Computed values

OH-terminated amorphous HfO2 (6.7 OH nm⁻²), tricarbonyl(trimethylenemethane)ruthenium adsorbed on a full inhibitor layer of butanethiol (bound by BuSH + OH* → C4H9S* + H2O; 3.3 per nm²), less one molecule per cell,, 1.19 nm² cell by r2SCAN+rVV10 (remark: one patch of a glass that a learned potential made) => Bader net charge of the adsorbate -0.02 e